Computed values

SrB2PtO6 in R-3, Ge substituting for B, 1 in 8 / r²SCAN / net spin moment of the cell: 1 μB / largest spin moment on one atom: 0.630 μB
CuSeO4 in C2/c, monoclinic, Te_Se, 1 in 6 / r²SCAN+D3(BJ)-ATM / net spin moment of the cell: 6 μB / largest spin moment on one atom: 0.697 μB
rhombohedral Al4C3, Cu_Al (site 2 of 2), 1 in 16 / WC (remark: doubtful) / net spin moment of the cell: 0.349 μB / largest spin moment on one atom: 0.062 μB
w-BN in P63mc, Se substituting for B, 1 in 24 / r²SCAN-L / net spin moment of the cell: 1 μB / largest spin moment on one atom: 0.333 μB
LiScTi2O6 in Pmc21, neutral Ti-on-Sc antisite, 40-atom cell / PBEsol / net spin moment of the cell: 1 μB / largest spin moment on one atom: 0.443 μB
gamma-TeO2 in P212121, Br substituting for O (next to 1 Te), 1 in 16 / LDA / net spin moment of the cell: 1 μB / largest spin moment on one atom: 0.295 μB
epsilon-FeSi, Ir_Si, 6.25% Ir / BLYP (remark: doubtful: the moment doesn't fit the electron count, so bands are partly filled on this k-mesh) / net spin moment of the cell: 13.89 μB / largest spin moment on one atom: 1.903 μB
FrRb3Te2 in P-4m2, tetragonal, P_Te, 1 in 8 / r²SCAN+rVV10 / net spin moment of the cell: 1 μB / largest spin moment on one atom: 0.779 μB
ZnVF5 in C2/c, monoclinic, O_F (site 1 of 3), 10% O / r²SCAN+D3(BJ)-ATM / net spin moment of the cell: 3 μB / largest spin moment on one atom: 1.560 μB
BaInVF6 in P3m1, trigonal, neutral He_i, 27-atom cell / r²SCAN+D3(BJ) / net spin moment of the cell: 6 μB / largest spin moment on one atom: 1.632 μB
Cs2Al2As2O9 in P-1, triclinic, Si_As, 1 in 4 / r²SCAN / net spin moment of the cell: 1 μB / largest spin moment on one atom: 0.665 μB
TiVO4 in P-1, triclinic, S_O (site 3 of 4), 1 in 24 / LDA+U / net spin moment of the cell: 6 μB / largest spin moment on one atom: 1.005 μB